At the r²SCAN + transition-state theory level, V_O in a-In-Ga-Zn-O (In:Ga:Zn = 1:3:2) (168-atom sample no. 2) (remark: a learned potential made the glass; not checked against measurements) shows a lg(D_0 / cm² s⁻¹), charge state +2, Arrhenius fit over 100–400 °C of -0.6.
At the HISS + transition-state theory with r²SCAN prefactors level, an O vacancy in amorphous InGaZnO4 of low density (5.53 g/cm³) (168-atom sample no. 4) (remark: a learned potential made the glass; not checked against measurements; corrected for the glass's own relaxation) shows a lg(D_0 / cm² s⁻¹), charge state +2, Arrhenius fit over 100–400 °C of -0.5.
According to HSE06 + transition-state theory with r²SCAN prefactors, H_i in a-In-Ga-Zn-O (In:Ga:Zn = 2:1:1) (171-atom sample no. 6) (remark: a learned potential made the glass; the activation energy is too high, to judge by measurements) has a lg(D_0 / cm² s⁻¹), charge state +1, Arrhenius fit over 100–400 °C of -1.8.
According to HSE06 + transition-state theory with r²SCAN prefactors, an O vacancy in amorphous Ga-Zn oxide (Ga:Zn = 1:5) (150-atom sample no. 1) (remark: a learned potential made the glass; not checked against measurements) has a lg(D_0 / cm² s⁻¹), charge state +2, Arrhenius fit over 100–400 °C of -1.4.
At the HISS + transition-state theory with r²SCAN prefactors level, interstitial H in amorphous In-Ga-Zn oxide (In:Ga:Zn = 1:4:1) (174-atom sample no. 5) (remark: a learned potential made the glass; the activation energy is too high, to judge by measurements) shows a lg(D_0 / cm² s⁻¹), charge state +1, Arrhenius fit over 100–400 °C of -0.7.
According to HSE06 + transition-state theory with r²SCAN prefactors, an O vacancy in amorphous In-Ga oxide (In:Ga = 2:1) (180-atom sample no. 8) (remark: a learned potential made the glass; not checked against measurements) has a lg(D_0 / cm² s⁻¹), charge state +2, Arrhenius fit over 100–400 °C of -1.3.